First-principles data

Within optB88-vdW//rev-vdW-DF2, the reaction Rh(CH2CHCHCH2)(Cp)* → Rh(Cp)* + CH2CHCHCH2* on Rh(211) (remark: the same calculation in rev-vdW-DF2 missed its lab check; DFT didn't follow the whole path) is found to have an activation barrier from the adsorbed reactant of 0.09 eV and an energy of the transition state relative to the gas-phase reactant of -3.70 eV. Within rev-vdW-DF2, CCO* → CO* + C* on Mo(110) (remark: this method missed its lab check) is found to have an activation barrier from the adsorbed reactant of 0.84 eV. Within optB88-vdW//rev-vdW-DF2, the CH$_{3}$C(C)CC(CH$_{3}$)CO* fragmentation step giving CH$_{3}$C(C)CCCH$_{3}$* + CO* on an Ru(10$\bar{1}$1) slab (remark: the same calculation in rev-vdW-DF2 missed its lab check) is found to have an activation barrier from the adsorbed reactant of 1.04 eV. Within rev-vdW-DF2, the elementary step CH$_{2}$C(O)CHC(C)O* + * → CH$_{2}$C(O)CHCC* + O* on Co(0001) (remark: this method missed its lab check) is found to have an activation barrier from the adsorbed reactant of 0.99 eV. Within optB88-vdW//rev-vdW-DF2, the reaction SiCl3CH3* → CH3* + SiCl3* on Si-terminated NiSi2(111) (remark: the same calculation in rev-vdW-DF2 missed its lab check) is found to have an activation barrier from the adsorbed reactant of 1.86 eV and an energy of the transition state relative to the gas-phase reactant of 1.33 eV. SiHCl* dissociation to SiCl* + H* on Si-terminated RhSi(011), a MnP-type structure indexed with b < a < c was studied in optB88-vdW//rev-vdW-DF2 (remark: the same calculation in rev-vdW-DF2 missed its lab check), where its activation barrier from the adsorbed reactant equals 0.57 eV. Within rev-vdW-DF2, surface decomposition of MoH$_{2}$* to MoH* + H* on the Si termination of Mo$_{5}$Si$_{3}$(110) (remark: this method missed its lab check) is found to have an activation barrier from the adsorbed reactant of 0.05 eV. surface decomposition of AlH$_{2}$F* to AlHF* + H* on the Al termination of RuAl(100) was studied in r²SCAN+rVV10//rev-vdW-DF2 (remark: the same calculation in rev-vdW-DF2 missed its lab check), where its activation barrier from the adsorbed reactant equals 1.30 eV and its energy of the transition state relative to the gas-phase reactant equals -1.36 eV. Within RPBE//rev-vdW-DF2, the reaction Al(N(CH3)2)2(Me-amd)* → Al(N(CH3)2)(Me-amd)* + N(CH3)2* on Al/Ni-terminated NiAl(110) (Me-amd: N,N'-dimethylacetamidinate) is found to have an activation barrier from the adsorbed reactant of 0.08 eV and an energy of the transition state relative to the gas-phase reactant of 0.11 eV. the reaction Ti(N(CH3)2)(Cp)* → Ti(Cp)* + N(CH3)2* on Al-terminated Al3Ti(110) was studied in rev-vdW-DF2 (remark: this method missed its lab check; the program warned about an electronic state), where its activation barrier from the adsorbed reactant equals 0.88 eV. Within optB88-vdW//rev-vdW-DF2, the elementary step cyclo[C(CHCH)CHCHCHCH]* → cyclo[C(CHC)CHCHCHCH]* + H* on the Ir(111) surface (remark: the same calculation in rev-vdW-DF2 missed its lab check) is found to have an activation barrier from the adsorbed reactant of 0.62 eV. the reaction Co(CH3CH(CH3)NCHCNCH(CH3)CH3)(iPr-dad)* → Co(iPr-dad)* + CH3CH(CH3)NCHCNCH(CH3)CH3* on Si-terminated CoSi2(111) (iPr-dad: 1,4-diisopropyl-1,4-diazabutadiene) was studied in r²SCAN+rVV10//rev-vdW-DF2 (remark: the same calculation in rev-vdW-DF2 missed its lab check; close to its periodic image, so may depend on the cell's size; the barrier may be too low, as DFT didn't follow the whole path; the barrier may be far too high, as the path may not begin at the reactant's lowest pose; DFT didn't follow the whole path), where its activation barrier from the adsorbed reactant equals 0.90 eV. Within rev-vdW-DF2, the reaction SiH4* → SiH3* + H* on Si-terminated C54-TiSi2(111) precovered with 17.6 Ti per nm² (1.36 nm² cell) (remark: this method missed its lab check on clean surfaces' barriers; an adsorbed state may be short-lived; it may split as it lands; the program warned about an electronic state; the saddle is mainly another motion than the bond's breaking) is found to have an activation barrier from the adsorbed reactant of 0.02 eV. the reaction Al(acac)I* → Al(acac)* + I* on Al/Sc-terminated Al3Sc(111) (acac: acetylacetonate) was studied in RPBE//rev-vdW-DF2 (remark: the top lies below the separated reactants or products), where its activation barrier from the adsorbed reactant equals -0.31 eV. the reaction SiBr3CH3* → SiBr3* + CH3* on Si-terminated NbSi2(10-12) was studied in rev-vdW-DF2 (remark: this method missed its lab check; only an estimate, as no saddle converged; further bonds break past the saddle), where its activation barrier from the adsorbed reactant equals 1.24 eV and its energy of the transition state relative to the gas-phase reactant equals 0.76 eV. Within rev-vdW-DF2, the reaction HfBr* → Hf* + Br* on Si-terminated HfSi(210) (axes b < c < a) (remark: this method missed its lab check) is found to have an activation barrier from the adsorbed reactant of 0.98 eV.